Formula; Space group; Case; Theory; Remark; Result
HfZrO4; Pc; Ga on Hf's site next to Sr on Hf's site, an ordered alloy; DFT-r2SCAN; the host may rearrange around Ga_Hf–Sr_Hf(-1); metastable (-2/-1) double acceptor level above the valence band 1.12 eV
monoclinic HfO2; P2_1/c; S replacing O adjacent to S replacing O; DFT-HSE06; "S_O–S_O(+6) may not be converged; the host may rearrange around S_O–S_O(+6); a level of S_O–S_O may be missing"; "metastable (+6/+7) transition level above the valence band 0.08 eV; metastable (+6/+7) transition level below the conduction band 5.61 eV; metastable (+5/+6) transition level above the valence band 1.81 eV; metastable (+5/+6) transition level below the conduction band 3.88 eV"
monoclinic ZrO2; -; Ge replacing Zr adjacent to Sc replacing Zr; DFT-HSE06; -; "metastable (-2/-1) double acceptor level above the valence band 4.03 eV; metastable (-2/-1) double acceptor level below the conduction band 1.18 eV; metastable (-3/-2) triple acceptor level above the valence band 3.68 eV; metastable (-3/-2) triple acceptor level below the conduction band 1.52 eV"
theta-Al2O3; C2/m; vacancy of O next to interstitial H; DFT-HSE06; -; "metastable (+2/+3) triple donor level above the valence band 3.67 eV; metastable (+2/+3) triple donor level below the conduction band 2.90 eV; metastable (-1/0) acceptor level above the valence band 5.24 eV; metastable (-1/0) acceptor level below the conduction band 1.33 eV"
beta-Ga2O3; C2/m; Ge replacing Ga adjacent to S replacing O; DFT-HSE06; "Ge_Ga–S_O(+5) may not be converged; the host may rearrange around Ge_Ga–S_O(+5)"; "metastable (+4/+5) transition level above the valence band 1.69 eV; metastable (+4/+5) transition level below the conduction band 2.50 eV"
bixbyite In2O3; Ia-3; C on O's site next to Zr on In's site; DFT-HSE06; -; "metastable (+3/+4) transition level above the valence band 2.00 eV; metastable (+3/+4) transition level below the conduction band 0.61 eV; metastable (0/+1) donor level above the valence band 2.46 eV; metastable (0/+1) donor level below the conduction band 0.14 eV"
AlN; -; Be replacing Al adjacent to Ge replacing Al; DFT-HSE06; -; "metastable (-2/-1) double acceptor level above the valence band 4.67 eV; metastable (-2/-1) double acceptor level below the conduction band 0.93 eV"